1. InGaN2 in I-42d: r2SCAN meta-GGA mean linear thermal expansion (200 K) 2.6 ppm/K, mean linear thermal expansion (300 K) 3.9 ppm/K, mean linear thermal expansion (400 K) 4.7 ppm/K, mean linear thermal expansion (500 K) 5.2 ppm/K, mean linear thermal expansion (700 K) 5.6 ppm/K, mean linear thermal expansion (1000 K) 5.9 ppm/K